Simulation summary

With r2SCAN, we obtain for Pd2Pt3Ag4 (Fmm2, No. 42) a density of states within about 0.4 eV of the Fermi level of 0.675 states/eV per atom, a highest zone-centre vibration of the computed cell of 179.5 cm⁻¹ and an energy of mixing from Pd5Ag4 and Pt5Ag4 in the I4/mmm structure of 4.144 meV/atom.

Calculations on Y2Pt2In (Immm, No. 71) with PET-OMat-S (machine-learned potential) yield a lowest optical phonon at the zone centre (negative if imaginary) of 44.14 cm⁻¹.

With PBEsol, we obtain for Ca3Cu2 (P-3m1, No. 164) an elastic constant C33 of 45.55 GPa, an elastic constant C44 of 17.54 GPa, a Drude plasma energy (mean over directions) of 3.838 eV, a Drude plasma energy (in the basal plane) of 3.606 eV, a Drude plasma energy (along c) of 4.265 eV and a resistivity times mean free path, ρλ (mean over directions) of 14.44 10⁻¹⁶ Ω m².

With r2SCAN, we obtain for yttrium niobate (F-43m, No. 216) a lowest optical phonon at the zone centre (negative if imaginary) of 47.36 cm⁻¹, a mean electronic relative permittivity of 2.224, a long-wavelength refractive index (mean over directions) of 1.492 and a birefringence (extraordinary less ordinary index) of 0.000.

With HISS, we obtain for Sc2IrZn (Fm-3m, No. 225) a density of states within about 0.2 eV of the Fermi level of 0.408 states/eV per atom and a mean Fermi velocity of 6.467 10⁵ m/s.

Calculations on BiSF (P63mc, No. 186) with PBEsol yield a lowest optical phonon at the zone centre (negative if imaginary) of 30.13 cm⁻¹, a mean lattice thermal conductivity at 300 K of 3.224 W/(m K), a lattice thermal conductivity across the c axis at 300 K of 4.026 W/(m K), a lattice thermal conductivity along the c axis at 300 K of 1.620 W/(m K) and a mean lattice thermal conductivity at 300 K with a single isotope of each element of 3.225 W/(m K).

Calculations on K2CdBr2Cl2 (C2/m, No. 12) with PBEsol+D3 (remark: doubtful: it includes the strain energy of another functional's geometry) yield a formation energy of -1.6 eV/atom.

Calculations on Ca2AgZn (P4/mmm, No. 123) with MS0 yield a density of states within about 0.2 eV of the Fermi level of 0.737 states/eV per atom.

Calculations on La2Ag2SiSn (P3m1) with PET-OMat-S (machine-learned potential) yield a formation energy of -0.6 eV/atom.

Calculations on YbNi4Zn (F-43m, No. 216) with r2SCAN (remark: doubtful) yield a formation energy of -0.3 eV/atom.

With HISS, we obtain for Ba2TaSnO6 (P4/mmm) (+1.5% uniaxial strain along [110], other dimensions held) a density of states within about 0.2 eV of the Fermi level of 0.081 states/eV per atom, an energy relative to the unstrained cell of 3.012 meV/atom and a uniaxial stress, positive in tension of 4.191 GPa.

Calculations on Sc2AlN3 (P21/m) with PET-OMAD-S (machine-learned potential) yield a bulk modulus of 215 GPa.